Computed values

Compound, Space group, System, Method, Result
TaSSe, -, 2D sheet, r2SCAN, average DOS within approximately ±0.2 eV of the Fermi level 0.794 states/eV per atom
orthorhombic Fe4CoNi2, "Fmm2, No. 42", -, PBEsol, average DOS within approximately ±0.2 eV of the Fermi level 0.975 states/eV per atom; electron spin polarization in an energy window around EF -25.96 %; largest on-site spin moment 2.616 μ_B
Ta3Zr2CN4, P3m1, on the lattice of Ta3Nb2CN4, r²SCAN+SOC, average DOS within approximately ±0.2 eV of the Fermi level 0.460 states/eV per atom
cubic Pb3SiO, "Pm-3m, No. 221", -, LDA, average DOS within approximately ±0.2 eV of the Fermi level 0.235 states/eV per atom
tetragonal Sr2InBi5, "I4/mmm, No. 139", initial symmetry I4/mmm, PBEsol, average DOS within approximately ±0.2 eV of the Fermi level 0.559 states/eV per atom
orthorhombic BeHgCuSe3, "Imm2, No. 44", -, r2SCAN, average DOS within approximately ±0.2 eV of the Fermi level 0.368 states/eV per atom
tetragonal Ti2NiSi2, "P4/mbm, No. 127", constrained to the Ti2IrSi2 lattice, PBEsol, average DOS within approximately ±0.2 eV of the Fermi level 0.594 states/eV per atom
hexagonal In2SnN, "P63/mmc, No. 194", -, r2SCAN, average DOS within approximately ±0.2 eV of the Fermi level 0.458 states/eV per atom